Computed values

1. manganese nitride (Mn6N) [P-31m, no. 162], (0001)-plane biaxial strain: -1.6%: TM calculated energy gap 0.00 eV
2. Zn3SnO [Pm-3m]: EV93 calculated energy gap 0.00 eV
3. indium tribromide [C2/m, no. 12]: r²SCAN+D4 calculated energy gap 3.07 eV
4. tetragonal lead(II) titanate, [100] axis strained uniaxially by -2.4%: HSE06 hybrid DFT calculated energy gap 3.03 eV